With DD-PBE0 on HSE06 geometries, we obtain for the point defect V_O in low quartz (SiO2) (charge +1, spin 1/2, about C1 symmetry, nucleus: O with 2 Si at 1.61 Å, 4.2 Å from the atom with the most spin, mean of 2 alike) (remark: this charge is never the stable one) an a_iso(¹⁷O) of -3.16 MHz, an anisotropic ¹⁷O hyperfine coupling constant b (A∥ = a + 2b) of -0.33 MHz, a ¹⁷O nuclear quadrupole coupling e²Qq/h of -5.46 MHz and a Voronoi spin population of the atom of 0.002 electrons.
With PBEsol on HSE06 geometries, we obtain for the point defect Si_Hf in HfO2 in Pca21 (charge +1, spin 1/2, about C1 symmetry, nucleus: O with 3 Hf at 2.00 to 2.22 Å, 2.84 Å from the atom with the most spin) (remark: the electron may be partly the host's own) an a_iso(¹⁷O) of -4.05 MHz, an anisotropic ¹⁷O hyperfine coupling constant b (A∥ = a + 2b) of -6.91 MHz, a ¹⁷O nuclear quadrupole coupling e²Qq/h of 1.57 MHz and a Voronoi spin population of the atom of 0.043 electrons.